Calculated properties

Compound & Case & Method & Remark & Formation energy (charge +1) [eV] \\
\hline
interstitial H in loosely packed, low-density amorphous InGaZnO4 (5.53 g/cm³) & averaged over 5 sites with the hydroxyl O coordinated by 1 Ga and 2 Zn, EF at the CBM, referenced to ½H2 & hybrid DFT (HSE06) & a learned potential made the glass; not checked against measurements & -0.41 \\